{"formula": "tetragonal FeCo4", "sg": "I4/m", "case": "Mg as a dilute alloying solute", "xc": "DFT-r2SCAN", "solution enthalpy ΔH_sol of magnesium [eV]": 0.48, "enthalpy of solution of Mg at saturation [eV]": 0.48, "Mg solute misfit volume ΔV [Å3]": 3.9}
{"formula": "rhombohedral ordered Hf0.5Ti0.5N", "sg": "R-3m", "case": "Mg as a dilute alloying solute", "xc": "DFT-r2SCAN", "solution enthalpy ΔH_sol of magnesium [eV]": -1.34, "enthalpy of solution of Mg at saturation [eV]": 0.00, "Mg solute misfit volume ΔV [Å3]": -3.1}
{"formula": "monoclinic Ti8C2N", "sg": "C2/m", "case": "Mg as a dilute alloying solute", "xc": "DFT-r2SCAN", "solution enthalpy ΔH_sol of magnesium [eV]": 1.54, "enthalpy of solution of Mg at saturation [eV]": 1.54, "Mg solute misfit volume ΔV [Å3]": 1.8}